Calculated properties

r2SCAN run on Co₂HoIn (Pmma), (100) slab, top layer Co, then HoCoIn and, on the other side, top layer HoCoIn, then Co finished: average surface energy = 1.52 J m⁻², azimuthally averaged mean surface stress (tensile > 0) = 2.2 N/m